- diamond cubic Si (space group Fd-3m), Pt on Si's site, charge +1, spin 1/2, about C3v symmetry, nucleus: Si with 4 Si at 2.35 to 2.37 Å, 7.79 Å from the atom with the most spin, mean of 3 alike: DD-PBE0 on HSE06 geometries (remark: the isotropic part lacks core polarization) ²⁹Si isotropic hyperfine coupling constant -9.59 MHz, A_dip(²⁹Si) (A∥ = A_iso + 2A_dip) -2.04 MHz